DFT results

r2SCAN gives CaCu4P2 (P42/mnm) a formation energy per atom of -0.51 eV atom⁻¹.

r²SCAN+rVV10 gives Mg3TeSe2 (Imm2, #44) a formation energy per atom of -1.30 eV atom⁻¹.

r2SCAN predicts that Li2BaF4 (P6322, #182) has a formation energy per atom of -3.52 eV atom⁻¹.

PBE predicts that Hf3Ni2Si3 (Cmcm) has a formation energy per atom of -0.87 eV atom⁻¹.

r2SCAN predicts that Li2InAlF6 (P63, #173) has a formation energy per atom of -3.16 eV atom⁻¹.

r²SCANh gives Zn2GaPN4 (I-42m, #121) a formation energy per atom of -0.58 eV atom⁻¹.

r2SCAN predicts that LiCaLa3Ge3 (P-31m, #162) has a formation energy per atom of -0.79 eV atom⁻¹.

HSE06 predicts that LaLuO2F2 (C2/c, #15) has a formation energy per atom of -3.98 eV atom⁻¹.

HSEsol gives CuAlSi2As4 (I-4, #82) a formation energy per atom of -0.26 eV atom⁻¹.

r2SCAN gives NiO(OH) (C2/c) a formation energy per atom of -1.06 eV atom⁻¹. Experimentally, NiO(OH) (phase not stated) has a formation enthalpy of -391.2 kJ/mol (298 K).

r²SCAN+rVV10 gives AgBiSn2Se4 (Cmmm, #65) a formation energy per atom of -0.37 eV atom⁻¹.

r²SCAN+rVV10 predicts that CsCu2I3 (I-4) has a formation energy per atom of -0.71 eV atom⁻¹.

r2SCAN predicts that Fe7RhH (Cm, #8) has a formation energy per atom of -0.05 eV atom⁻¹.

r2SCAN predicts that InAcTe2 (Fm-3m, #225) has a formation energy per atom of -1.17 eV atom⁻¹.

r²SCAN+U gives CoUO4 (Imma, #74) a formation energy per atom of -2.56 eV atom⁻¹.

r2SCAN predicts that Ni2Al (P2/m, #10) has a formation energy per atom of -0.51 eV atom⁻¹.

r2SCAN gives ZnCo2Ti3N3 (P4/mmm, #123) a formation energy per atom of -1.24 eV atom⁻¹.

r²SCAN+rVV10 gives Ag2TiBr6 (R3, #146) a formation energy per atom of -0.90 eV atom⁻¹.

r²SCAN+rVV10 predicts that Li2Al2SeSCl4 (P1, #1) has a formation energy per atom of -1.69 eV atom⁻¹.

r2SCAN predicts that RbLiZrF6 (Immm) has a formation energy per atom of -3.65 eV atom⁻¹.

PBE predicts that silica (SiO2) (Immm, #71) has a formation energy per atom of -2.68 eV atom⁻¹. In experiments on SiO2 (α-quartz, P3121), the formation enthalpy is -911 kJ/mol (298 K).

r²SCAN+U gives Sr2FeHfO6 (I-4c2) a formation energy per atom of -2.97 eV atom⁻¹.

r²SCAN+U gives magnesium metavanadate (MgV2O6) (I4/mmm, #139) a formation energy per atom of -2.49 eV atom⁻¹. In experiments on MgV2O6 (C2/m), the formation enthalpy is -526.19 kcal/mol (298 K).

r²SCAN+rVV10 predicts that RaBaPb (Pnma, #62) has a formation energy per atom of -0.69 eV atom⁻¹.

r2SCAN gives LiLaReO5 (C2/c, #15) a formation energy per atom of -2.52 eV atom⁻¹.

PBE predicts that Ca4CuBN4 (P4/mmm, #123) has a formation energy per atom of -0.91 eV atom⁻¹.

r2SCAN predicts that TaNbCN (R3m, #160) (no spin) has a formation energy per atom of -0.82 eV atom⁻¹.

PBE predicts that CsYbI3 (Pnma) has a formation energy per atom of -1.54 eV atom⁻¹.

r²SCAN+rVV10 gives Li2FeN2 (Ibam, #72) (no spin) a formation energy per atom of -0.36 eV atom⁻¹.

r²SCAN+U+rVV10 predicts that WICl2 (Cmcm, #63) has a formation energy per atom of -0.71 eV atom⁻¹.

r²SCAN+rVV10 predicts that Cs4CrP2Cl (I4/m) has a formation energy per atom of -0.85 eV atom⁻¹.

r2SCAN predicts that PbHgF3 (Cmce, #64) has a formation energy per atom of -2.04 eV atom⁻¹.